Simulation summary

Cl$_{2}$Cu$_{9}$O$_{18}$V$_{4}$ (space group P$\bar{1}$, no. 2) | r2SCAN+U | V–O nearest-neighbor distance 1.65 angstrom | Cu–O nearest-neighbor distance 1.88 angstrom | Cu–Cl nearest-neighbor distance 2.54 angstrom
Ga$_{2}$MgPt$_{4}$Sc (space group P4/mmm, no. 123) | r2SCAN meta-GGA | plasma frequency ω$_{p}$ 6.21 eV | Fermi-surface rms average of v$_{F}$ 9.19 ×10⁵ m/s | ρ$_{0λ}$ product 11.9 ×10⁻¹⁶ Ω m² | minimum plasma frequency 2.29 eV | maximum plasma energy ħω_p 7.43 eV | product of bulk resistivity and mean free path (ρ$_{0λ}$) along the optimal axis 8.35 ×10⁻¹⁶ Ω m²
InS$_{4}$Tl$_{2}$U (space group P2/m, no. 10) | r2SCAN+rVV10 | S 3p partial density of states at the Fermi level per eV per S atom 0.063
P$_{2}$PuTh (space group R$\bar{3}$m, no. 166) | r2SCAN meta-GGA | volume per atom 24 Å³ per atom